Simulation summary

| crystal | system | method | remark | result |
|---|---|---|---|---|
| 1L-NbOBr2 in the NbOI2-type phase | at +1% biaxial strain, uniform polarization reversal at fixed lattice, s is the path length over all atoms | r2SCAN+rVV10 | not checked against measurements | polar displacement of the metals along the metal-oxygen chain axis at s = 0.06 Å 0.14 Å; polar displacement of the metals along the metal-oxygen chain axis at s = 0.11 Å 0.11 Å; polar displacement of the metals along the metal-oxygen chain axis at s = 0.17 Å 0.07 Å; polar displacement of the metals along the metal-oxygen chain axis at s = 0.25 Å 0.01 Å; polar displacement of the metals along the metal-oxygen chain axis at s = 0.32 Å 0.00 Å |
| gaseous SnCl(NH2) | name: amidochlorotin | binary-encounter-Bethe (BEB) theory on Hartree-Fock orbitals with an ωB97M-V threshold | not checked against measurements | total electron-impact ionization cross section at 10 eV 0.0611 Å²; total electron-impact ionization cross section at 12 eV 0.586 Å²; total electron-impact ionization cross section at 15 eV 2.14 Å²; total electron-impact ionization cross section at 20 eV 4.52 Å²; total electron-impact ionization cross section at 30 eV 7.49 Å²; total electron-impact ionization cross section at 50 eV 9.59 Å² |
| amorphous phase of In-Ga-Zn-O with 4:2:3 cation stoichiometry | O atom (neighbours Zn at 2.04 Å (which has 3 O), Zn at 2.08 Å (4 O), In at 2.19 Å (6 O), In at 2.22 Å (6 O); 2.57 Å from the defect) at an O vacancy holding one H (charge -1; as H on metal; the missing O was bonded to 2 In and 2 Zn; nearest metals Zn at 1.8 Å, Zn at 1.9 Å, In at 2.1 Å, In at 2.5 Å and Zn at 3.6 Å) | LAK on r2SCAN geometries | such values missed their lab check; a learned potential made the glass; it may ionize in a larger cell; metals trap two of the electrons, and in HSE06 such forms are almost never as stable as charge +1; the sign means little, as η is near 1 | quadrupole coupling C_Q of ¹⁷O 1.78 MHz; field-gradient asymmetry η 0.99 |
| amorphous phase of In-Ga-Zn-O with 5:1:3 cation stoichiometry | O atom (bonded to 4 In; 2.81 Å from the defect) at interstitial H (charge -1; as H on metal; nearest metals In at 1.8 Å, Ga at 2.0 Å, Ga at 2.6 Å, Zn at 2.8 Å and In at 3.4 Å) | HSE06 on r2SCAN geometries | such values missed their lab check; a learned potential made the glass; usually not the lowest form at this charge | quadrupole coupling C_Q of ¹⁷O -2.56 MHz |